First-principles data

According to HISS, the oxygen vacancy with an added hydrogen atom near the interface of monoclinic HfO₂(001) deposited on amorphous SiO₂ (z = 0.2 Å into m-HfO₂, with z = 0 at interface 1) (remark: one site in one model; a metastable level in HSE06; the defect moves or rebonds away from this site; includes a wider rearrangement of the stack; its depth differs with its charge; the same calculation in HSE06 missed its lab check) has a +1/0 transition energy with respect to the valence-band top of monoclinic HfO₂ of 5.88 eV and a 0/-1 transition energy with respect to the valence-band top of monoclinic HfO₂ of 4.54 eV.